Calculated properties

Within r²SCAN, Cs2Ti3O6 [P-1] is found to have a volume of 21.9 Å³ per atom. Within r²SCAN+rVV10, PdSnF8 [P-1] is found to have a bulk modulus of 34 GPa. Within RPA, on RPBE's structures, tetragonal NbSiAs (001) [P4/nmm, No. 129] (sites: 1) is found to have an adsorption energy of H in the RPA of 0.08 eV, an adsorption energy of OH in the RPA of 0.50 eV and an adsorption energy of H less that of OH in the RPA of -0.42 eV. Within r²SCAN, trigonal ordered In0.0625Ga0.9375As [P3m1, No. 156] is found to have a net moment of 0.00 μB per atom. orthorhombic Pt6Ir2WNb3 [Amm2, No. 38] was studied in r²SCAN, where its density equals 18.04 g/cm³, its energy above competing phases equals 55 meV/atom, its cohesive energy equals 6.92 eV/atom and its states at Fermi level equals 0.53 per eV per atom. monoclinic Nb7AuS16 [P2/c, No. 13] was studied in r²SCAN+rVV10, where its volume equals 19.6 Å³ per atom. trigonal In2Pt6Ti [P-3m1, No. 164] was studied in r²SCAN, where its net moment equals 0.00 μB per atom. AcTh2NbO8 [I-42m] was studied in r²SCAN, where its energy of formation equals -3.71 eV per atom. The (0001) surface of A-type Y2O3 [P-3m1] was studied in r²SCAN, where its surface energy equals 0.91 J/m². In the lab, Y2O3 (cubic, Ia-3) shows a mean surface energy of 1.66 J/m² (surface enthalpy). CaPr2Sc2O7 [Cmc21] was studied in r²SCAN+rVV10, where its energy of formation equals -3.68 eV per atom. orthorhombic Au3AgPt2 [Cmcm, No. 63] was studied in r²SCAN+D4, where its net moment equals 0.00 μB per atom. Within r²SCAN, tetragonal Pd3Ni [P4/nmm, No. 129] is found to have a net moment of 0.46 μB per atom. monoclinic NbNiO4 [C2/m, No. 12] was studied in r²SCAN (remark: the magnetic order is undecided), where its largest atomic moment equals 0.95 μB, its magnetisation equals 0.16 T, its size of the spin polarisation at Fermi level equals 100 % and its lead of parallel spins over the best other order equals 3 meV per magnetic atom. Within revTPSS, monoclinic GaAg4Pt4 [C2/m, No. 12] is found to have an energy of formation of -0.16 eV per atom. Zr2SiN4 [Fd-3m] was studied in r²SCANh, where its density equals 5.39 g/cm³ and its energy above competing phases equals 327 meV/atom. Within r²SCAN+rVV10, chalcopyrite copper aluminum ditelluride is found to have an energy of formation of -0.40 eV per atom.